Simulation summary

the gas-phase reaction SiCl3(CH2CH2CH3) + cyclo[OSiH2OSiH2OSiH2] → SiCl2(CH2CH2CH3)(OSiH2OSiH2OSiH2Cl) (second reactant: a molecular model of a siloxane ring of three Si; surface modeled: silica) was studied in ωB97X-D3(BJ), where its internuclear distance R(Si-Cl) of the ruptured bond in the reaction product equals 3.88 Å, its Mayer's bond order for the ruptured silicon-chlorine bond in the reaction product equals 0.00, its product Si-O bond length (bond formed by the reaction) equals 1.62 Å, its Mayer bond order of the product's new silicon–oxygen bond equals 1.19, its product Si-Cl bond length (bond formed by the reaction) equals 2.05 Å and its Mayer bond order of the product's new silicon–chlorine bond equals 1.13.